At the r2SCAN+SOC level, Rb2AgAlAs2 (space group #72) shows a valence spin splitting of 0.00 meV, a valence spin splitting coefficient α of 0.00 eV Å, a conduction spin splitting of 0.00 meV and a conduction spin splitting coefficient α of 0.00 eV Å. At the r2SCAN+SOC level, C9H11Cl3N6Pt (space group P21/m) shows a valence spin splitting of 0.00 meV, a valence spin splitting coefficient α of 0.00 eV Å, a conduction spin splitting of 0.00 meV and a conduction spin splitting coefficient α of 0.00 eV Å. According to r2SCAN+SOC, maleevite (BaSi2B2O8) has a valence spin splitting of 0.00 meV, a valence spin splitting coefficient α of 0.00 eV Å, a conduction spin splitting of 0.00 meV and a conduction spin splitting coefficient α of 0.00 eV Å. At the r2SCAN+SOC level, RbPaSeS2 (space group #123) shows a valence spin splitting of 0.00 meV, a valence spin splitting coefficient α of 0.00 eV Å, a conduction spin splitting of 0.00 meV and a conduction spin splitting coefficient α of 0.00 eV Å. According to r2SCAN+SOC, RbLuZnO3 (space group #63) has a valence spin splitting of 0.00 meV, a valence spin splitting coefficient α of 0.00 eV Å, a conduction spin splitting of 0.00 meV and a conduction spin splitting coefficient α of 0.00 eV Å. At the r2SCAN+SOC level, NaZnP (space group #129) shows a valence spin splitting of 0.00 meV, a valence spin splitting coefficient α of 0.00 eV Å, a conduction spin splitting of 0.00 meV and a conduction spin splitting coefficient α of 0.00 eV Å. According to r2SCAN+SOC, rosiaite-type lead metaantimonate has a valence spin splitting of 0.00 meV, a valence spin splitting coefficient α of 0.00 eV Å, a conduction spin splitting of 0.00 meV and a conduction spin splitting coefficient α of 0.00 eV Å. According to r2SCAN+SOC, Rb2Li2TiSe4 (space group #132) has a valence spin splitting of 0.00 meV, a valence spin splitting coefficient α of 0.00 eV Å, a conduction spin splitting of 0.00 meV and a conduction spin splitting coefficient α of 0.00 eV Å. At the r2SCAN+SOC level, thallium periodate (space group #88) shows a valence spin splitting of 0.00 meV, a valence spin splitting coefficient α of 0.00 eV Å, a conduction spin splitting of 0.00 meV and a conduction spin splitting coefficient α of 0.00 eV Å. According to r2SCAN+SOC, Ba2Zn2As2O (space group P63/mmc) has a valence spin splitting of 0.00 meV, a valence spin splitting coefficient α of 0.00 eV Å, a conduction spin splitting of 0.00 meV and a conduction spin splitting coefficient α of 0.00 eV Å. According to r2SCAN+SOC, MgGeBr4 (space group #166) has a valence spin splitting of 0.00 meV, a valence spin splitting coefficient α of 0.00 eV Å, a conduction spin splitting of 0.00 meV and a conduction spin splitting coefficient α of 0.00 eV Å. According to r2SCAN+SOC, Tl2Cu2S3 (space group Pnma) has a valence spin splitting of 0.00 meV, a valence spin splitting coefficient α of 0.00 eV Å, a conduction spin splitting of 0.00 meV and a conduction spin splitting coefficient α of 0.00 eV Å. At the r2SCAN+SOC level, InRhF6 (space group #148) shows a valence spin splitting of 0.00 meV, a valence spin splitting coefficient α of 0.00 eV Å, a conduction spin splitting of 0.00 meV and a conduction spin splitting coefficient α of 0.00 eV Å. According to r2SCAN+SOC, C2H8AsNO3 (space group #4) has a valence spin splitting of 0.00 meV and a conduction spin splitting of 0.00 meV. According to r2SCAN+SOC, La2HgI6 (space group P-31m) has a valence spin splitting of 0.00 meV, a valence spin splitting coefficient α of 0.00 eV Å, a conduction spin splitting of 0.00 meV and a conduction spin splitting coefficient α of 0.00 eV Å. At the r2SCAN+SOC level, TlSbSe2 (space group #11) shows a valence spin splitting of 0.00 meV, a valence spin splitting coefficient α of 0.00 eV Å, a conduction spin splitting of 0.00 meV and a conduction spin splitting coefficient α of 0.00 eV Å.